Simulation summary

When rhombohedral scandium aluminum oxide Sc3AlO6 (#146) is calculated with MACE-MPA-0 (machine-learned potential), the Voigt–Reuss–Hill shear modulus is 89.81 GPa, the E_VRH is 230.6 GPa, the elastic tensor component C11 is 320.8 GPa, the elastic tensor component C12 is 142.5 GPa, the elastic tensor component C13 is 104.3 GPa and the elastic tensor component C33 is 270.1 GPa.
We ran SevenNet-0 (machine-learned potential) on rhombohedral indium gallium aluminum oxide InGaAl2O6 (#146) and found that its Voigt–Reuss–Hill shear modulus is 80.67 GPa, its E_VRH is 211.2 GPa, its elastic tensor component C11 is 339.1 GPa, its elastic tensor component C12 is 152.1 GPa, its elastic tensor component C13 is 101.1 GPa and its elastic tensor component C33 is 288.2 GPa.
When cubic silver tungsten oxide AgWO3 (#221) is calculated with MACE-MPA-0 (machine-learned potential), the Voigt–Reuss–Hill shear modulus is 64.46 GPa, the E_VRH is 171.9 GPa, the elastic tensor component C11 is 285.0 GPa, the elastic tensor component C12 is 115.0 GPa, the elastic tensor component C44 is 53.50 GPa and the Poisson's ratio ν_H in the Hill approximation is 0.333.
When monoclinic indium gallium aluminum nitride InGa4AlN6 (#8) is calculated with GFN1-xTB (tight binding), the Voigt–Reuss–Hill shear modulus is 45.56 GPa, the E_VRH is 117.6 GPa, the Poisson's ratio ν_H in the Hill approximation is 0.291, the empirical-model Hv is 6.880 GPa, the polycrystalline longitudinal sound velocity is 5.463 km s⁻¹ and the shear sound speed (polycrystalline) is 2.967 km s⁻¹.
We ran PET-OMAD-S+D3(BJ) (machine-learned potential) on trigonal mercury zinc selenide HgZnSe2 (#156) (P3m1 chemical order, 38% hetero-pairs) and found that its Voigt–Reuss–Hill shear modulus is 18.27 GPa, its E_VRH is 49.73 GPa, its elastic tensor component C11 is 80.16 GPa, its elastic tensor component C12 is 47.82 GPa, its elastic tensor component C13 is 43.87 GPa and its elastic tensor component C33 is 109.0 GPa.
When HgNb2 (P63/mmc) is calculated with MACE-MPA-0 (machine-learned potential), the Voigt–Reuss–Hill shear modulus is 40.86 GPa, the E_VRH is 113.0 GPa, the elastic tensor component C11 is 218.5 GPa, the elastic tensor component C12 is 163.7 GPa, the elastic tensor component C13 is 91.26 GPa and the elastic tensor component C33 is 325.7 GPa.
We ran MACE-MPA-0 (machine-learned potential) on tetragonal strontium scandium lead oxide SrSc2PbO6 (#123) and found that its Voigt–Reuss–Hill shear modulus is 43.05 GPa, its E_VRH is 115.8 GPa, its elastic tensor component C11 is 218.3 GPa, its elastic tensor component C12 is 88.56 GPa, its elastic tensor component C13 is 67.75 GPa and its elastic tensor component C33 is 236.5 GPa.
We ran PET-OMat-S (machine-learned potential) on monoclinic hafnium vanadium oxide HfVO4 (#14) and found that its Voigt–Reuss–Hill shear modulus is 99.89 GPa, its E_VRH is 258.8 GPa, its Poisson's ratio ν_H in the Hill approximation is 0.295, its polycrystalline longitudinal sound velocity is 6.980 km s⁻¹, its shear sound speed (polycrystalline) is 3.760 km s⁻¹ and its θ_D^el is 553.8 K.
We ran PET-MAD-S 1.6 (machine-learned potential) on monoclinic Cu3BrI2 (#8) (Cm-type ordering) and found that its Voigt–Reuss–Hill shear modulus is 13.93 GPa, its E_VRH is 38.11 GPa, its highest zone-center phonon frequency of the computed cell is 167.6 cm-1 and its energy difference ΔE with respect to the Imm2 ordered configuration is 3.031 meV/atom.
We ran PET-OMat-S (machine-learned potential) on cubic nickel titanium fluoride NiTiF6 (#225) and found that its Voigt–Reuss–Hill shear modulus is 38.23 GPa, its E_VRH is 100.3 GPa, its elastic tensor component C11 is 202.5 GPa, its elastic tensor component C12 is 32.26 GPa and its elastic tensor component C44 is 20.87 GPa.
When trigonal TiSiC2 (#156) (P3m1 chemical order, 38% hetero-pairs) is calculated with PET-OMAD-S (machine-learned potential), the Voigt–Reuss–Hill shear modulus is 79.23 GPa, the E_VRH is 207.4 GPa, the highest zone-center phonon frequency of the computed cell is 797.8 cm-1 and the energy difference ΔE with respect to the P63mc ordered configuration is -14.26 meV/atom.
When InGa3Se3S (P3m1) is calculated with PET-OMat-S+D3(BJ) (machine-learned potential), the Voigt–Reuss–Hill shear modulus is 19.34 GPa, the E_VRH is 48.47 GPa, the elastic tensor component C11 is 87.62 GPa, the elastic tensor component C12 is 27.57 GPa, the elastic tensor component C13 is 11.05 GPa and the elastic tensor component C33 is 43.45 GPa.
We ran EAM (force field) on Cu5Pt3 (P-6m2) and found that its Voigt–Reuss–Hill shear modulus is 32.95 GPa, its E_VRH is 92.98 GPa, its elastic tensor component C11 is 215.7 GPa, its elastic tensor component C12 is 181.9 GPa, its elastic tensor component C13 is 109.8 GPa and its elastic tensor component C33 is 329.9 GPa.
When rhombohedral scandium aluminum oxide ScAl3O6 (#148) is calculated with DFT (PBEsol), the Voigt–Reuss–Hill shear modulus is 109.8 GPa, the E_VRH is 273.7 GPa, the elastic tensor component C11 is 396.1 GPa, the elastic tensor component C12 is 110.5 GPa and the elastic tensor component C13 is 79.59 GPa.
We ran MACE-MPA-0 (machine-learned potential) on rhombohedral platinum cobalt palladium silicide Pt2CoPdSi8 (#166) and found that its Voigt–Reuss–Hill shear modulus is 22.49 GPa, its E_VRH is 64.18 GPa, its elastic tensor component C11 is 164.2 GPa, its elastic tensor component C12 is 122.5 GPa, its elastic tensor component C13 is 139.5 GPa and its elastic tensor component C33 is 223.5 GPa.
We ran PET-MAD-S 1.6 (machine-learned potential) on tetragonal LuIn2Ga intermetallic (#123) and found that its Voigt–Reuss–Hill shear modulus is 34.06 GPa, its E_VRH is 86.56 GPa, its elastic tensor component C11 is 110.6 GPa, its elastic tensor component C12 is 40.75 GPa, its elastic tensor component C13 is 42.37 GPa and its elastic tensor component C33 is 94.92 GPa.
When trigonal Sn2Si6C7Ge (#156) is calculated with MACE-MPA-0 (machine-learned potential), the Voigt–Reuss–Hill shear modulus is 59.34 GPa, the E_VRH is 154.6 GPa, the elastic tensor component C11 is 262.7 GPa, the elastic tensor component C12 is 79.99 GPa, the elastic tensor component C13 is 91.70 GPa and the elastic tensor component C33 is 153.8 GPa.
When orthorhombic TiGeO4 (#65) (at the lattice parameters of SnGeO4) is calculated with rigid-ion Morse (force field), the Voigt–Reuss–Hill shear modulus is 110.6 GPa, the E_VRH is 275.0 GPa, the Poisson's ratio ν_H in the Hill approximation is 0.243, the polycrystalline longitudinal sound velocity is 8.240 km s⁻¹, the shear sound speed (polycrystalline) is 4.801 km s⁻¹ and the θ_D^el is 720.9 K.
We ran rigid-ion Morse (force field) on cubic barium zirconium titanium oxide Ba2ZrTiO6 (#225) and found that its Voigt–Reuss–Hill shear modulus is 89.40 GPa, its E_VRH is 228.1 GPa, its elastic tensor component C11 is 263.5 GPa, its elastic tensor component C12 is 122.8 GPa, its elastic tensor component C44 is 105.0 GPa and its Poisson's ratio ν_H in the Hill approximation is 0.276.
When Mg3ZnS4 (Pm-3m) is calculated with PBEsol+D3(BJ), the Voigt–Reuss–Hill shear modulus is 59.73 GPa, the E_VRH is 146.2 GPa, the elastic tensor component C11 is 176.2 GPa, the elastic tensor component C12 is 44.25 GPa, the elastic tensor component C44 is 55.90 GPa and the Poisson's ratio ν_H in the Hill approximation is 0.224.
We ran SevenNet-l3i5 (machine-learned potential) on monoclinic indium gallium aluminum oxide InGa2AlO6 (#8) and found that its Voigt–Reuss–Hill shear modulus is 43.17 GPa, its E_VRH is 117.4 GPa, its Poisson's ratio ν_H in the Hill approximation is 0.359, its polycrystalline longitudinal sound velocity is 6.027 km s⁻¹, its shear sound speed (polycrystalline) is 2.824 km s⁻¹ and its θ_D^el is 418.4 K.
When monoclinic SnMg2SiO6 (#9) is calculated with MACE-MPA-0 (machine-learned potential), the Voigt–Reuss–Hill shear modulus is 48.04 GPa, the E_VRH is 120.7 GPa, the Poisson's ratio ν_H in the Hill approximation is 0.257, the polycrystalline longitudinal sound velocity is 6.031 km s⁻¹, the shear sound speed (polycrystalline) is 3.451 km s⁻¹ and the θ_D^el is 498.7 K.
When Sn2CGe (P3m1) is calculated with PET-MAD-S 1.6 (machine-learned potential), the Voigt–Reuss–Hill shear modulus is 37.30 GPa, the E_VRH is 95.27 GPa, the elastic tensor component C11 is 116.2 GPa, the elastic tensor component C12 is 43.68 GPa, the elastic tensor component C13 is 40.94 GPa and the elastic tensor component C33 is 163.3 GPa.
We ran PET-OMat-S (machine-learned potential) on Ni4GeSi3 (Pm) and found that its Voigt–Reuss–Hill shear modulus is 59.05 GPa and its E_VRH is 157.3 GPa.
When LiAlS2 (R3m) is calculated with PBE+D3(BJ), the Voigt–Reuss–Hill shear modulus is 20.63 GPa, the E_VRH is 54.13 GPa, the elastic tensor component C11 is 97.25 GPa, the elastic tensor component C12 is 40.61 GPa and the elastic tensor component C13 is 23.89 GPa.
We ran DFT-LDA on orthorhombic SiSn (#51) (remark: doubtful) and found that its Voigt–Reuss–Hill shear modulus is 34.15 GPa, its E_VRH is 86.68 GPa, its Poisson's ratio ν_H in the Hill approximation is 0.269, its empirical-model Hv is 5.156 GPa, its polycrystalline longitudinal sound velocity is 4.841 km s⁻¹ and its shear sound speed (polycrystalline) is 2.720 km s⁻¹.
Experimentally, LiI (NaCl structure, Fm-3m) has a Young's modulus of 27.45 GPa (polycrystal, 298 K, Voigt-Reuss-Hill average of single-crystal constants, from single-crystal elastic constants). Experimentally, LiI (rock salt, Fm-3m) has a shear modulus of 10.89 GPa (single crystal, 295 K, Hill average of single-crystal constants, ultrasonic pulse). When LiI (P63mc) is calculated with r²SCAN+D3(BJ), the Voigt–Reuss–Hill shear modulus is 5.52 GPa, the E_VRH is 14.96 GPa, the elastic tensor component C11 is 24.84 GPa, the elastic tensor component C12 is 14.28 GPa and the elastic tensor component C13 is 12.40 GPa.
We ran MACE-MPA-0 (machine-learned potential) on FeIrPdNi (Pmmm) and found that its Voigt–Reuss–Hill shear modulus is 96.93 GPa, its E_VRH is 252.1 GPa, its Poisson's ratio ν_H in the Hill approximation is 0.300, its polycrystalline longitudinal sound velocity is 5.149 km s⁻¹, its shear sound speed (polycrystalline) is 2.752 km s⁻¹ and its θ_D^el is 385.3 K.
Experimentally, W (Im-3m) has a shear modulus of 160 GPa (bcc, polycrystal), a Young's modulus of 410 GPa (bcc, 293 K), a C11 of 501 GPa (cubic, single crystal, 293 K), a C12 of 198 GPa (cubic, single crystal, 293 K), a C44 of 161 GPa (cubic, single crystal, 298 K, adiabatic) and a Poisson's ratio of 0.28 (wire). We ran CHGNet 0.3.0 (machine-learned potential) on W (Im-3m) and found that its Voigt–Reuss–Hill shear modulus is 53.57 GPa, its E_VRH is 150.5 GPa, its elastic tensor component C11 is 321.2 GPa, its elastic tensor component C12 is 235.6 GPa, its elastic tensor component C44 is 62.28 GPa and its Poisson's ratio ν_H in the Hill approximation is 0.405.
When GeSi4C (P3m1) is calculated with MACE-MPA-0 (machine-learned potential), the Voigt–Reuss–Hill shear modulus is 33.93 GPa, the E_VRH is 89.82 GPa, the elastic tensor component C11 is 114.6 GPa, the elastic tensor component C12 is 54.42 GPa, the elastic tensor component C13 is 64.70 GPa and the elastic tensor component C33 is 193.2 GPa.
When InGaAlAs3 (P3m1) is calculated with SevenNet-0 (machine-learned potential), the Voigt–Reuss–Hill shear modulus is 22.05 GPa, the E_VRH is 58.06 GPa, the elastic tensor component C11 is 86.27 GPa, the elastic tensor component C12 is 38.19 GPa, the elastic tensor component C13 is 32.97 GPa and the elastic tensor component C33 is 94.57 GPa.
We ran PET-OMat-S (machine-learned potential) on tetragonal Fe2Co3Ag3 intermetallic (#99) and found that its Voigt–Reuss–Hill shear modulus is 42.73 GPa, its E_VRH is 114.8 GPa, its elastic tensor component C11 is 160.4 GPa, its elastic tensor component C12 is 100.1 GPa, its elastic tensor component C13 is 108.0 GPa and its elastic tensor component C33 is 143.0 GPa.